First-principles data

Calculations on a loss peak (mostly the antisymmetric Si-O stretch of O bonded to two Si) in the infrared difference spectrum (after less before, reacting groups only, field normal to the surface, 20 cm-1 line width) of the step O-SiMe3* + SiH(NMe2)3 → O-SiH(NMe2)2* + SiMe3(NMe2) (earlier: SiMe3(NMe2) binds at O-H and loses NMe2 as HNMe2) on (101) surface of α-cristobalite SiO2 with 4.9 Q³ silanols/nm² (1.6 nm² cell) with r2SCAN+rVV10 (remark: such values missed their lab check in r2SCAN+rVV10; the product may have lower forms) yield a harmonic wavenumber of 1084 cm-1.